Computed values

| Formula | System | Functional | Remark | Result |
|---|---|---|---|---|
| the reactant complex of the gas-phase reaction CoCp2 + Si(OCH3)(OSiH3)3 → Co(CH3O)Cp + Si(OSiH3)3(cyclo[CHCHCHCHCH]) | doublet; second reactant: a molecular model of a methoxy group; surface modeled: silica | r2SCAN-D4//ωB97X-D3(BJ) | not checked against measurements | enthalpy at 298 K relative to the separated reactants -18.9 kJ/mol |
| amorphous In-Ga-Zn-O (In:Ga:Zn = 1:1:2) | O atom (bonded to 2 Ga and 1 Zn; 3.02 Å from the defect) at interstitial H (charge -1; as a hydroxyl; nearest metals Zn at 2.5 Å, Ga at 2.5 Å, Zn at 2.6 Å, Ga at 2.7 Å and Zn at 2.8 Å) | HSE06 on r2SCAN geometries | such values missed their lab check; a learned potential made the glass; metals trap two of the electrons, and in HSE06 such forms are almost never as stable as charge +1; includes a lasting rearrangement of the glass | quadrupole coupling C_Q of ¹⁷O 3.76 MHz |
| pristine bixbyite-type In2O3(111) | surface In atom (bonded to 5 O, and to I of the adsorbate; 1.0 Å below the adsorbate-free surface's top heavy atom) beside reacted SiH2I2 (split into H2ISi (on O) and I (on In)), coverage 0.56 per nm² | r2SCAN on r2SCAN+rVV10 geometries | other products may be lower | Bader charge of In (ground state) 1.85 e; Bader charge of In (with the core hole, counting its charge) 2.22 e |
| Si solute at the Σ9 (114)[1-10] STGB in bcc W | substituting for W, 2.35 solute atoms per nm² | LAK + Landauer transport | the same calculation in r2SCAN missed its lab check on pure metals' clean boundaries; may not be converged; the boundary changed form in its last relaxation | specific resistance added to the clean boundary's 0.080 fΩ m²; specific resistance 1.62 fΩ m²; mean electron reflection probability 55.4 %; Landauer conductance per area 0.3414 ×10¹⁵ S/m² |
| reaction AlH2(acac)* → AlH(acac)* + H* on Al-terminated NiAl(100) | acac: acetylacetonate | harmonic transition-state theory on RPBE//rev-vdW-DF2 | - | log10 of the backward rate constant in s⁻¹ (300 °C, per site at unit coverages) 10.3; log10 of the reaction probability per collision from the gas (300 °C) 0.0 |
| Mo(110), with half a layer of O in threefold hollows (2×1) | band of the Mo-N stretch of NH2 bonded to Mo and N (mixed with the skeletal bend at NH bonded to two Mo and N; one mode per cell) at the reacting site after the step N2H4 → NHNH2* + H* (N2H4 dissociates at a bond to H), 1.1 nm² cell | rev-vdW-DF2 | the product may have lower forms | mean length of the stretching bonds 2.282 Å |
| the reaction Ta(NH2)Cp(CO)2* → Ta(NH2)Cp(CO)* + CO* on N-terminated ε-TaN(10-11) | - | r2SCAN+rVV10//rev-vdW-DF2 | this method puts whole depositions too far uphill | reaction energy (each species adsorbed separately) -0.55 eV |
| one additional N atom incorporated in an amorphous Ta50C25N25 matrix | in one cell, at the highest saddle of the easiest endless path, with nearby atoms C 1.48, Ta 2.06, Ta 2.06, Ta 2.09 Å away, without zero-point energy | r²SCAN | not checked against measurements; a cell of the glass isn't fully settled; the settled glass's own saddles weren't calculated, which makes the barrier unsure; exchange with the host's own atoms wasn't searched, and may be easier; for H in metallic glasses such barriers are mostly above the measured ones; a learned potential made the glass | activation energy of permeation (per atom, from N2 gas) 1.38 eV |